Calculated properties

| Crystal | Symmetry | System | Functional | Remark | Result |
|---|---|---|---|---|---|
| rearranged, otherwise bare β-Si3N4(0001) slab with H adatoms at an areal density of 5.3 nm⁻² | - | reaction 1/2 H2(g) → H(surface), lateral cell area of 1.50 nm² | HSE06//r2SCAN+rVV10 | not checked against measurements; a rebuilt layer, which a real surface needn't reach; its edge-sharing tetrahedra may be unusually reactive | mean ΔE_rxn from zero up to this coverage -1.34 eV; mean energy change of the reaction on going from 4.0 nm⁻² to this coverage -1.03 eV |
| Ta_Ir at the Σ3 (111)[1-10] STGB in CsCl-type IrAl | - | Γ = 1/0.62 atoms/nm² | DFT-PBEsol | not checked against measurements | E_seg,min (from a substitutional site in bulk IrAl, negative if bound) -1.27 eV |
| rutile O2Sn | P42/mnm, No. 136 | Cr atom occupying a Sn lattice site, lowest-energy structure taken separately for each charge | DD-r2SCAN | the supercell may bias an open shell's anisotropy; not checked against measurements | change in formation energy per unit tensile biaxial strain in the (001) plane for charge state -1 with the Fermi level at the valence band maximum 40 meV/%; first derivative of the defect formation energy with respect to tensile strain, [100] uniaxial stress, q = -1, Fermi level pinned at the top of the valence band 8 meV/% |
| wurtzite AlN | - | Sc-vacancy pair (Sc_Al–Vac_N), charge -2, spin 1/2, about C1 symmetry, nucleus: Al with 4 N at 1.86 to 1.90 Å, 5.27 Å from the atom with the most spin | DD-PBE0 on HSE06 geometries | the isotropic part lacks core polarization | isotropic ²⁷Al HFCC 28.4 MHz; ²⁷Al dipolar hyperfine coupling b (A∥ = a_iso + 2b) 1.87 MHz |
| surface-hydroxylated α-Al2O3(0001) with bridge-bonded OH at an areal density of 15.3 nm⁻² | - | band of the bend of OH bonded to two Al (mixed with the symmetric Mo-O stretch of O bonded to two Al and Mo; the 3rd highest in wavenumber of 3 such; 2 modes per cell) at the reacting site after the step O-H* + (O)2MoF4* → (O)3MoF3* + HF (earlier: MoF6 binds at O-H and loses F as HF, then the grafted group loses F as HF to another O-H), lateral cell size 1.4 nm² | rev-vdW-DF2 | such values missed their lab check in r2SCAN+rVV10; the product may have lower forms | intensity-weighted band centre (harmonic) 813 1/cm |
| 4H-CSi | - | Ga-C pair (Ga_Si–C_i), 4H polytype, charge 0, Cs symmetry, local vibrational mode: the only one, mainly a stretch of C-C | DFT-r2SCAN | - | ν_harm 1809 1/cm; harmonic LVM frequency (defect carbon as ¹³C instead of ¹²C) 1774 1/cm; harmonic frequency with one ¹²C atom 1.28 Å from the defect's C replaced by ¹³C 1774 1/cm |
| amorphous In-Ga-Zn oxide (In:Ga:Zn = 1:3:2) | - | O atom (bonded to 2 Ga and 2 Zn; 3.08 Å from the defect) at interstitial H (charge +1; as a hydroxyl; nearest metals Ga at 2.3 Å, Zn at 2.4 Å, Zn at 2.5 Å, Zn at 2.7 Å and Ga at 2.9 Å) | DFT-r2SCAN | not checked against measurements; a learned potential made the glass; includes a lasting rearrangement of the glass; without the cell's charged background, about 0.2 eV higher per unit of positive charge; with the core hole its sign may differ | initial-state oxygen 1s core-electron binding energy minus its mean value in the film without defects 0.48 eV; initial-state contribution to the O 1s binding energy shift, referenced to the same atom with no defect present -0.01 eV |
| N2OSi2 | Cmc21, No. 36 | Mn atom occupying a Si lattice site, charge +1, spin 1, about C1 symmetry, nucleus: O with 1 Si at 1.66 Å and 1 Mn at 1.68 Å, 1.68 Å from the atom with the most spin | r2SCAN on HSE06 geometries | - | oxygen-17 quadrupole coupling constant (QCC) -4.44 MHz; spin-up minus spin-down electron count in the atom's Voronoi cell 0.026 electrons |
| AlRh | Pm-3m, No. 221 | V_Al–Br complex | RPBE on rescaled r2SCAN geometries | not checked against measurements; the small cell strains the interstitial, raising its energy | common logarithm of the vacancy content per matrix atom that puts half of the Br in Br–vacancy complexes at 100 °C -72.0; common logarithm of the vacancy content per matrix atom that puts half of the Br in Br–vacancy complexes at 400 °C -39.9; common logarithm of the vacancy content per matrix atom that puts half of the Br in Br–vacancy complexes at 800 °C -25.0 |
| SnF4 (001) surface | - | ligand transfer F* + GeCl4 → Cl* + GeFCl3, which hands Cl to a top Sn atom (originally bonded to 6 F), lateral cell area of 1.65 nm² | rev-vdW-DF2//r2SCAN+rVV10 | not checked against measurements | E_ads of the reactant prior to reaction (more negative = stronger binding) -0.26 eV; energy change of reaction, separated reactants to products after desorption -0.21 eV; reaction energy from the separated reactants to the adsorbed products, before desorption -0.58 eV; E_des of the gaseous product 0.36 eV |
| the reaction Al(Me-amd)(C2H5)* → Al(Me-amd)* + C2H5* on Al-terminated NiAl(100) | - | Me-amd: N,N'-dimethylacetamidinate | harmonic transition-state theory on optB88-vdW//rev-vdW-DF2 | the same calculation in rev-vdW-DF2 missed its lab check on barriers; the barrier may be too low, as DFT didn't follow the whole path | base-10 logarithm of the forward reaction rate constant in s⁻¹ at 200 °C 0.5; base-10 logarithm of the forward reaction rate constant in s⁻¹ at 300 °C 2.5; base-10 logarithm of the forward reaction rate constant in s⁻¹ at 400 °C 3.9; log10 of the backward rate constant in site⁻¹ s⁻¹ at 300 °C and unit coverages 2.7 |
| monoclinic HfO2 | P21/c, No. 14 | F-Y pair (F_O–Y_Hf), charge +1, spin 1/2, on the O site with 3 Hf at a mean 2.08 Å, about C1 symmetry, nucleus: Hf with 7 O at 2.04 to 2.24 Å, 2.15 Å from the atom with the most spin | DD-PBE0 on HSE06 geometries | - | spin-up minus spin-down electron count in the atom's Voronoi cell -0.012 electrons |
| HfO4Zr | Pc, No. 7 | Mg-Ta pair (Mg_Hf–Ta_Hf), polar orthorhombic phase, Hf and Zr in alternate (001) planes, charge 0, spin 1/2, about C1 symmetry, nucleus: Zr with 7 O at 2.02 to 2.28 Å, 2.28 Å from the atom with the most spin | r2SCAN on HSE06 geometries | the isotropic part lacks core polarization; in a test radical the isotropic part was over 25% off the all-electron value | axial hyperfine parameter b of ⁹¹Zr (defined by A∥ = a + 2b) -0.20 MHz |
| Si | Fd-3m, No. 227 | Si-site Hf impurity at the 90-degree Shockley partial dislocation, Burgers vector 1/6⟨112⟩, line along ⟨110⟩, glide plane (111), core structure: glide set, with the double-period reconstruction, one defect per 15.4 Å of line | DFT-r2SCAN | this method missed its lab check | segregation energy to the dislocation with EF at VBM + 0.07 eV, sign chosen so that positive means attraction 1.18 eV; segregation energy to the dislocation with EF at VBM + 0.59 eV, sign chosen so that positive means attraction 1.23 eV |
| reaction CH3C(CH)CH2* → CH3CCH2* + CH* on Al/Cu-terminated η2-CuAl(001) (axes b < c < a) | - | - | rev-vdW-DF2 | - | carbon–carbon distance in the transition structure (bond being broken) 2.20 Å; ν_imag of the transition state (magnitude, slab frozen) 384 1/cm; net Bader charge of the adsorbate at the transition state -2.59 e; ΔZPE‡ (forward) -0.10 eV |
| hydroxylated α-cristobalite SiO2(101) (single silanols, 4.9 OH/nm²) | - | band of the bend of OH bonded to La and Si (mixed with the antisymmetric Si-O stretch of O bonded to La and two Si; the highest in wavenumber of 3 such; one mode per cell) at the reacting site after the step La-O-H* + HfCl4 → La-O-HfCl3* + HCl (earlier: LaCp3 binds at O-H and loses Cp as CpH, then H2O replaces the grafted group's Cp with OH, releasing CpH (twice)), lateral cell size 1.6 nm² | r2SCAN+rVV10 | such values missed their lab check in r2SCAN+rVV10; the product may have lower forms | ν̃_harm 1039 1/cm |
| Ta_3 cluster on TiN(111) with NH at 100% of the next-layer N sites | - | lowest-energy configuration found, surface reaction allowed | r2SCAN+rVV10 | this method missed its lab check; it reacts with the surface, and a lower structure may well be missing; an idealized termination | cluster binding energy per atom vs. separated adatoms on the surface (positive = bound) -0.03 eV; excess energy per atom relative to the bulk metal -0.01 eV |
| surface reaction SiH3CH3(ads) → SiH2CH3(ads) + H(ads) on Co/Si-terminated CoSi(100) with 13.7 Si adatoms per nm² | - | simulation cell of 1.17 nm² in the surface plane | r2SCAN+rVV10//rev-vdW-DF2 | not checked against measurements; the slab's lower magnetic state isn't used | energy of reaction with all species adsorbed separately -1.07 eV |
| zinc-blende GeSi | - | Ag atom occupying a Si lattice site, an ordered alloy, charge -1, spin 1, about C3v symmetry, nucleus: Ge with 4 Si at 2.39 to 2.40 Å, 6.12 Å from the atom with the most spin, mean of 3 alike | PBEsol on HSE06 geometries | the ground state is unsure; the isotropic part lacks core polarization | isotropic component of the germanium-73 hyperfine tensor -3.29 MHz; uniaxial part (A∥ − A_iso)/2 of the Ge-73 hyperfine tensor -0.61 MHz |
| anatase (O2Ti) | - | Y-Y pair (Y_Ti–Y_Ti), charge -1, spin 1/2, about C1 symmetry, nucleus: O with 3 Ti at 1.91 to 1.99 Å, 2.6 Å from the atom with the most spin | PBEsol on HSE06 geometries | the sign means little, as η is near 1 | oxygen-17 quadrupole coupling constant (QCC) 1.20 MHz |
| Si–Ge bond oxidation in Si(GeH3)(SiH3)(OH)-GeH3 (SiGe cluster model) by aqueous H2O2 | - | 1 M etchant, +3 explicit H2O, multi-step oxidation | ωB97M-V/C-PCM//B3LYP-D4 | this method missed its lab check; in ωB97M-V/SMD it lies below a neighboring minimum, so is no barrier from that side | first transition-state free energy with respect to infinitely separated reactants (silicon–oxygen bond formation and hydrogen transfer, 25 °C) 74.2 kJ/mol |
| Rh | Fm-3m | step along [1-10] on the (110) surface, unreconstructed, one layer high, from the vicinal (7 7 -1) surface with terraces 13.2 Å wide | r2SCAN+rVV10 on rescaled PBEsol geometries | this method missed its lab check; not converged with the slab's thickness or the k-mesh; run without spin, though a magnetic state lies lower | E_step per period along the step 14 meV; step formation energy β per unit length 5.2 meV/Å |
| SiH3N(CH3)2* dissociation to SiH2N(CH3)2* + H* on the (112) face of Si-terminated tetragonal WSi2 carrying 4.0 N(CH3)2 per nm² | - | simulation cell of 1.24 nm² in the surface plane | RPBE//rev-vdW-DF2 | - | transition-state energy referenced to the vapor-phase reactant 2.44 eV |
| the reaction SiF2CH3* → SiFCH3* + F* on Si-terminated HfSi(210) (axes b < c < a) | - | - | r2SCAN+rVV10//rev-vdW-DF2 | not checked against measurements | energy of reaction with all species adsorbed separately -0.12 eV |